Calculated properties

Crystal  Symmetry  System  Functional  Remark  Result
interstitial H near the Si(111)/SiO2 interface  -  0.8 Å deep into amorphous SiO2 (interface 2), Q = +1 bonded to 1 O, Q = -1 bonded to 1 Si, Fermi level at the Si valence band maximum, with respect to H2 molecules  HSE06  one site in one model; not checked against measurements  formation energy of the +1 charge state 0.63 eV; formation energy of the -1 charge state 2.10 eV
initially bare Mo(110), then modified (added N: 4.8 per nm²)  -  recoil ejection of MoN from the surface, kick along the outward normal to the group MoN as a whole with ligands that it shared with its neighbours, which has 10 Mo-Mo, 1 Mo-N and 2 N-Mo bonds to the surface and whose Mo lies 0.94 Å below the highest atom, 0.84 nm² cell at 0 K, one trajectory after a recoil of 10.92 eV, the departing fragment being the kicked atoms with any ligands that hung on them, less any that have broken away  r²SCAN molecular dynamics  -  Δz_frag at t = 143.53 fs 3.52 Å; Δz_frag at t = 191.17 fs 4.02 Å
Al(C2H5)3* dissociation to Al(C2H5)2* and C2H5* on Al-precovered, Al-terminated Al3Ti(110) (17.1 added atoms/nm²)  -  1.4 nm² surface supercell  rev-vdW-DF2  this method missed its lab check on clean surfaces' barriers; the surface itself rearranges  activation energy from the adsorbed reactant 0.17 eV; apparent activation energy relative to the gas-phase reactant -0.78 eV
3C-SiC  F-43m, cubic  B-C pair (B_Si–C_Si), 3C polytype, charge 0, spin 1/2, about Cs symmetry, nucleus: B with 3 C at 1.64 Å, part of the defect, 2.61 Å from the atom with the most spin  PBEsol on HSE06 geometries  -  isotropic hyperfine parameter a for ¹¹B 5.68 MHz; b(¹¹B) (A∥ = a + 2b) 1.75 MHz; ¹¹B nuclear quadrupole coupling eQV_zz/h 3.65 MHz; Voronoi spin population of the atom 0.030 electrons
amorphous Ga-Zn-O with Ga:Zn = 1:2  -  O atom (bonded to 4 Zn at 1.91 to 1.99 Å), defect-free, melt-quenched sample 3  HSE06 on r²SCAN geometries  such values missed their lab check; a learned potential made the glass  ¹⁷O quadrupole coupling C_Q (eQV_zz/h) 1.56 MHz
interstitial H near the interface of amorphous Al2O3 on ZnO(11-20)  -  0.8 Å into the ZnO layer from interface 1, coordination 1 O (q = +1) and 2 Zn (q = -1)  HSE06  one site in one model  total spin magnetic moment (q = -1) 0.00 Bohr magnetons; shortest bond distance from the H atom, to a neighbouring Zn, charge state -1 1.608 Å; intrinsic atomic orbital charge, H atom, q = -1 -0.59 e
monolayer HfSSe on monolayer HfSe2, Se-Hf-S from the bottom, in AbC AbC stacking  -  site order bottom to top, uppercase = anion, coherently strained layers  optB86b-vdW  not checked against measurements  electrostatic potential step Δφ across the slab (vacuum above minus below) 30.5 mV; wavenumber of the rigid-layer shear mode 16.1 cm^-1; rigid-layer LBM frequency 29.0 cm^-1
[Ti(H3SiO4)(OH)5]²⁻(aq) + H4SiO4(aq) ⇌ [TiO(H3SiO4)2(OH)2]²⁻(aq) + 2 H2O  -  ligand, in any protonation state: silicate  PBE0-D3(BJ)/SMD//B3LYP-D4 with 12 explicit outer waters  not checked against measurements, and ωB97M-V/SMD's mean absolute error on binding constants is 2.5 log units  decimal logarithm of the equilibrium constant K at 25 °C 1.8
HfZrO4  Pc  Sc on Hf's site, polar orthorhombic phase, Hf and Zr in alternate (001) planes, charge 0, spin 1/2, about C1 symmetry, nucleus: O with 1 Hf at 2.02 Å, 1 Zr at 2.12 Å and 1 Sc at 2.16 Å, 2.69 Å from the atom with the most spin  HSE06  a lower, rearranged state exists  ¹⁷O A-tensor eigenvalue of smallest magnitude 0.83 MHz; intermediate-magnitude principal value of the ¹⁷O hyperfine tensor 1.06 MHz; ¹⁷O principal hyperfine coupling constant (largest in magnitude) -20.6 MHz; core contribution to the ¹⁷O Fermi contact term 5.90 MHz
interstitial O near the Si(001)/HfO2 interface  -  0.9 Å into the amorphous HfO2 from interface 2, the lower (001) face of Si against HfO2, bonded to 1 Hf + 1 Si at charge 0, bonded to 1 Hf + 1 Si at charge -2  TASK  one site in one model; one charge is only metastable; its rebonding leaves an atom further out short of a bond; the same calculation in HSE06 missed its lab check  thermodynamic transition level ε(-1/-2) relative to the Si valence band maximum -0.41 eV
monoclinic HfO2  P2_1/c, monoclinic  Sc-vacancy pair (Sc_Hf–V_O), charge +2, spin 1/2, on the O site with 3 Hf at a mean 2.08 Å, about C1 symmetry, nucleus: Sc with 6 O at 2.04 to 2.17 Å, part of the defect, 2.17 Å from the atom with the most spin  DD-PBE0 on HSE06 geometries  not checked against measurements  e²qQ/h of ⁴⁵Sc -31.2 MHz
a free-standing (101) film of 6 cation layers cut from rutile (P42/mnm) GeO2  -  2×1 cell, with 2 NH3 taken up on each face per 46 Å² cell  r²SCAN on r²SCAN+rVV10 geometries  not checked against measurements  surface energy σ (mean of both faces, relative to the crystal and free NH3 at 0 K) 0.7 J/m^2; energy relative to bulk rutile (P42/mnm) and isolated NH3 at 0 K 158.7 meV per cation; average adsorption energy E_ads per NH3 molecule, referenced to the clean slab (negative if favourable) -1.637 eV
C2H2 adsorbed on a Si-terminated ZrSi2(021) slab (axes c < a < b)  -  -  detailed balance with unit sticking on rev-vdW-DF2  this method missed its lab check on binding energies  log10(k_d/s⁻¹) for desorption at 200 °C -9.1; log10(k_d/s⁻¹) for desorption at 300 °C -4.5; log10(k_d/s⁻¹) for desorption at 400 °C -1.3
OsSi  Pm-3m  free-standing 0.56 nm diameter [110] nanowire, 8 atoms per repeat, as Os4Si4  r²SCAN  magnetic here, unlike the bulk, perhaps spuriously  DOS at E_F 0.362 states/(eV atom)
aqueous scission of the germanium–oxygen bond in Ge(OH)-OGeOH (a molecular model for GeO) by HF in the presence of H3O⁺  -  1 M pre-complexed etchant, +3 explicit H2O, associative route, alternative to the lowest route found  LC-ωPBE-D3(BJ)/SMD//B3LYP-D4  this method missed its lab check; rough, as a constrained structure stands in for a saddle  Gibbs energy of activation at 25 °C taken as the largest increase from the reactants or any preceding minimum 26.5 kJ mol⁻¹
alpha-Al2O3  -  C-C pair (C_O–C_O), charge -1, spin 1/2, about C1 symmetry, nucleus: Al with 3 O at 1.79 to 1.84 Å and 2 C at 1.93 to 1.95 Å, 1.95 Å from the atom with the most spin  PBEsol on HSE06 geometries  -  ²⁷Al quadrupolar coupling constant -11.9 MHz; Voronoi spin population of the atom 0.095 electrons
Mn-doped β-Ga2O3 (C2/m, 4.17% of Ga sites substituted, 1.6×10²¹ cm⁻³)  -  neutral impurity under periodic boundary conditions, site surrounded by 6 O, site-symmetry group m (C_s), cell held at the undoped r2SCAN lattice, without spin-orbit coupling  LAK on r²SCAN geometries  not checked against measurements; another form is close in energy, and other methods may prefer it; other states lie between the host-like edges  calculated doping-induced band gap change between the host-like band edges 0.102 eV
orthorhombic (Pca2_1) Hf0.5Zr0.5O2(001) ferroelectric capacitor with Ti-terminated TiN(111) electrodes at zero bias  -  8 cation planes, ordered alloy model, TiN in the rock-salt structure strained to fit the film, abrupt interfaces with a single polar domain, P counted from cubic fluorite, top-interface first electrode plane with its metal swapped for Pt, polarized toward the top interface  RPBE on r²SCAN+rVV10 geometries  not checked against measurements; an electrode reconstructed; the reference film became distorted at an interface  shift in the top-interface electron SBH from the unmodified interface's 2.25 eV
wurtzite AlN  P6_3mc, hexagonal  Sc-vacancy pair (Sc_Al–V_N), charge -1, spin 1, about Cs symmetry, nucleus: Al with 3 N at 1.91 to 1.93 Å, 2.82 Å from the atom with the most spin  HSE06  -  ²⁷Al quadrupolar coupling constant 3.81 MHz; asymmetry parameter η 0.31; Voronoi spin population of the atom 0.246 electrons; l = 0 projected spin population in the atom's PAW sphere 0.027 electrons; net p-electron spin within the atom's projector augmented-wave sphere 0.048 electrons; d contribution to the site's PAW-sphere spin magnetisation 0.012 electrons
solid C8H24B2N2 (SMILES CC(C)(C)[NH+]1[BH2-][NH+](C(C)(C)C)[BH2-]1)  -  crystal type: molecular, space group: Pbca, formula units per cell: 4  PBE0-D4//rev-vdW-DF2  the same calculation in rev-vdW-DF2 missed its lab check on differences between like compounds  energy of sublimation in the static-lattice approximation 80.6 kJ mol⁻¹; sublimation enthalpy ΔH_sub at 298 K 76.4 kJ mol⁻¹; ΔE_disp (D4 part of the static sublimation energy) 78.5 kJ mol⁻¹
interstitial Mo in amorphous Y2Si2O7  -  charge q = +4, E_F − E_VBM = E_g/2, mean of the per-cell minimum-energy sites  r²SCAN+rVV10 on r²SCAN geometries  not checked against measurements; a learned potential made the glass  solution energy relative to bulk Mo 3.14 eV; dissolution energy with respect to a free Mo atom -2.84 eV
α-quartz SiO2  P3221  Ge on Si's site next to S on O's site, in its lowest form at each charge  DD-r²SCAN  not checked against measurements  relaxation volume of the defect with charge +1, electron chemical potential at the VBM 15.0 Å^3; relaxation volume in charge state +1 with the Fermi level at the conduction band minimum 35.6 Å^3
amorphous In-Zn oxide (In:Zn = 1:5)  -  O atom (of a hydroxyl; neighbours Zn at 1.99 Å (which has 5 O), Zn at 2.03 Å (4 O), Zn at 2.15 Å (5 O); H at 0.967 Å; 0.97 Å from the defect) at interstitial H (charge +1; as a hydroxyl; nearest metals Zn at 2.2 Å, Zn at 2.3 Å, Zn at 2.5 Å, Zn at 2.8 Å and Zn at 2.9 Å), 1 eV broadening, energy scale calibrated to ZnO's measured peak  LAK with a full core hole on r²SCAN geometries  not checked against measurements; a learned potential made the glass  absolute height of the 1st of 5 peaks in the oxygen K-edge absorption spectrum 0.60 Mb; O K-edge XANES peak height (absolute cross section, 2nd of 5 peaks) 0.83 Mb; O K-edge XANES peak cross-section (peak 3 of 5) 1.12 Mb; O K-edge XAS peak cross-section (peak 4 of 5) 0.60 Mb; O K-edge XAS peak cross-section (peak 5 of 5) 0.47 Mb
InGaZnO4 (R3m) with Re on 11.1% of the In sites (1.4×10²¹ cm⁻³)  -  crystal with Ga and Zn in separate layers, periodic array of neutral dopants, at the undoped r2SCAN lattice, no spin-orbit coupling  LAK on r²SCAN geometries  not checked against measurements  Re share of the CB edge 1.9 %; difference in conduction band edge energy between spin channels (minority minus majority) 0.017 eV
amorphous InGaZnO_x (In/Ga/Zn molar ratio 2/3/1)  -  O atom (neighbours Zn at 1.89 Å (which has 4 O), Ga at 2.06 Å (5 O), In at 2.12 Å (6 O), In at 2.14 Å (6 O)), defect-free, quenched sample 1, rearranged to a lower-energy structure, broadened by 1 eV, energy axis aligned to the experimental ZnO peak  r²SCAN with half a core hole  such values missed their lab check; a learned potential made the glass  O K-edge onset energy (σ = 0.25 Mb) 532.21 eV; spectral centroid E_c of the oxygen K-edge absorption in the range 528 to 548 eV 539.27 eV; position of the 1st of 2 absorption peaks at the O K edge 534.6 eV; photon energy of O K-edge absorption peak 2 of 2 539.4 eV
reaction HfF4* + Si* → HfF3* + SiF* on Si-terminated HfSi(210) (axes b < c < a)  -  -  harmonic transition-state theory on RPBE//rev-vdW-DF2  the saddle is only one stage's, and another may be higher; the barrier may be too low, as DFT didn't follow the whole path; DFT didn't follow the whole path  log10 of the forward rate constant in s⁻¹ at 200 °C, per site at unit coverages 2.3; log10 of the forward rate constant in s⁻¹ at 300 °C, per site at unit coverages 4.2; log10 of the forward rate constant in s⁻¹ at 400 °C, per site at unit coverages 5.5; log10 of the reverse rate coefficient in s⁻¹ per surface site at 300 °C, for unit coverages of the reacting species 11.7
the reaction Ru(dmbd)(CO)3* → Ru(dmbd)(CO)2* + CO* on Ru(10-15)  -  dmbd: 2,3-dimethylbutadiene  harmonic transition-state theory on rev-vdW-DF2  this method missed its lab check on barriers; an earlier saddle may be higher; it probably has a faster way to split  log₁₀ of the forward rate constant k_f (s⁻¹) at 200 °C 12.4; log₁₀ of the forward rate constant k_f (s⁻¹) at 300 °C 12.3; log₁₀ of the forward rate constant k_f (s⁻¹) at 400 °C 12.3
gaseous SO(OH)  -  name: hydroxooxosulfur  binary-encounter-Bethe (BEB) theory on G0W0 levels//ωB97X-D3(BJ)  not checked against measurements  position of the maximum in the electron ionisation cross-section 88 eV
wurtzite ZnO  P63mc  Br on O's site, charge +1  r²SCAN  -  minimum principal value of the onsite force-constant tensor Φ_ii of the bromine atom 8.0 eV/Å²; on-site IFC of Br (intermediate axis) 8.3 eV/Å²; Br self-force constant along the stiffest principal axis 8.3 eV/Å²
clean (001)-oriented C54 TiSi2 surface  -  intact adsorbed Ta(NtBu)(NEt2)3, at a coverage of 0.64/nm²  r²SCAN on r²SCAN+rVV10 geometries  the thin slab distorts; the surface is metastable, as it has a lower form; partly dissociated, with a bond stretched by over 18%; at best metastable, as a reacted form is lower; a bond of the surface opens  surface work function in the presence of the adsorbate 3.08 eV
isolated Cu adatom on Pt(111) covered with 0.25 ML of N  -  -  transition-state theory on r²SCAN+rVV10  not checked against measurements; the program warned about an electronic state; the added element's arrangement is assumed  rate constant k_hop(25 °C) per path, easiest direction 1e+07 s⁻¹; rate constant k_hop(100 °C) per path, easiest direction 1.3e+08 s⁻¹; rate constant k_hop(250 °C) per path, easiest direction 2.2e+09 s⁻¹; rate constant k_hop(400 °C) per path, easiest direction 1.1e+10 s⁻¹
amorphous Ga-Zn-O with Ga:Zn = 2:1  -  Ga atom (neighbours O at 1.81, 1.83, 1.90 and 1.99 Å; nearest metal Zn at 2.73 Å; 4.68 Å from the defect) at an O vacancy (charge +1; the missing O was bonded to 2 Ga and 1 Zn; nearest metals Ga at 1.8 Å, Zn at 1.9 Å, Ga at 2.2 Å, Ga at 2.7 Å and Zn at 3.3 Å)  r²SCAN  a learned potential made the glass; this form is never the stable one in HSE06  site-projected s spin magnetisation (PAW sphere) 0.003 electrons; α minus β p-electron population in the atom's PAW sphere 0.003 electrons; l = 2 spin population in the atom's PAW augmentation sphere 0.001 electrons